First-principles data

PBEsol+DMFT run on edgarite (Nb3FeS6) [P6322], Zn substituting for Fe, 1 in 4 (remark: doubtful: the result may owe much to the strain of another method's geometry) finished: maximum PM-phase persistent d-shell moment = 1.336 μ_B, largest instantaneous d-electron local moment = 1.977 μ_B
PBEsol+DMFT run on RuCo [R-3m, #166] finished: maximum PM-phase persistent d-shell moment = 0.720 μ_B, largest instantaneous d-electron local moment = 1.642 μ_B
PBEsol+DMFT run on Fe6Mn2Co [R-3] finished: maximum PM-phase persistent d-shell moment = 1.887 μ_B, largest instantaneous d-electron local moment = 2.655 μ_B
PBEsol+DMFT run on VIr6Rh [P4/mmm, #123] finished: maximum PM-phase persistent d-shell moment = 0.110 μ_B, largest instantaneous d-electron local moment = 1.811 μ_B
PBEsol+DMFT run on RhSn [P63/mmc, #194], (10-10) slab, film 10.1 angstroms in thickness finished: maximum PM-phase persistent d-shell moment = 0.000 μ_B, largest instantaneous d-electron local moment = 1.129 μ_B, quasiparticle mass enhancement factor m*/mb = 1.069
PBEsol+DMFT run on MnCuZn6 [P4/mmm] finished: maximum PM-phase persistent d-shell moment = 2.802 μ_B, largest instantaneous d-electron local moment = 3.056 μ_B
PBEsol+DMFT run on WFe2Ni [I-4m2] finished: maximum PM-phase persistent d-shell moment = 1.132 μ_B, largest instantaneous d-electron local moment = 2.030 μ_B
PBEsol+DMFT run on YMnNi4 [F-43m, #216], Sr_Y, on 1 of 4 sublattice sites finished: maximum PM-phase persistent d-shell moment = 3.874 μ_B, largest instantaneous d-electron local moment = 3.963 μ_B
PBEsol+DMFT run on Ti3NbCo4 [P4/mmm, #123] finished: maximum PM-phase persistent d-shell moment = 0.323 μ_B, largest instantaneous d-electron local moment = 1.753 μ_B, quasiparticle mass enhancement factor m*/mb = 1.464
PBEsol+DMFT run on TaRuNi4 [F-43m], Rh substituting for Ru, 1 in 4 finished: maximum PM-phase persistent d-shell moment = 0.271 μ_B, largest instantaneous d-electron local moment = 1.537 μ_B
PBEsol+DMFT run on chalcopyrite CuBSe2, Cr_Cu, on 1 of 8 sublattice sites finished: maximum PM-phase persistent d-shell moment = 4.637 μ_B, largest instantaneous d-electron local moment = 4.678 μ_B
PBEsol+DMFT run on Y3MnAl3Ge2 [P-62m] (remark: not the ground state) finished: maximum PM-phase persistent d-shell moment = 2.313 μ_B, largest instantaneous d-electron local moment = 2.805 μ_B